Sn2HgMgAs3P (P1, no. 1) by PET-OMat-S (machine-learned potential) (remark: without LO-TO splitting) -> highest optical phonon frequency at Γ 326 1/cm